{"compound": "YAg₂Sn₅Te₈", "space_group": "I4/mmm, no. 139", "method": "DFT (r2SCAN)", "volume [Å³ per atom]": 30.7}
{"compound": "GdAg₈In₇Te₁₂Se₄", "space_group": "P1, no. 1", "method": "r2SCAN+rVV10", "density [g/cm³]": 5.91, "energy above competing phases [meV/atom]": 62, "cohesive energy [eV/atom]": 3.21}
{"compound": "KLa₁₂Sn₂MoO₂₄", "space_group": "R3̄, no. 148", "method": "DFT (r2SCAN)", "remark": "the magnetic order is undecided", "magnetic moment [μB per atom]": 0.07}
{"compound": "Sc₂GaTe", "space_group": "P6₃/mmc, no. 194", "method": "DFT (r2SCAN)", "density [g/cm³]": 5.13, "energy above competing phases [meV/atom]": 97, "cohesive energy [eV/atom]": 4.22, "states at Fermi level [per eV per atom]": 0.46}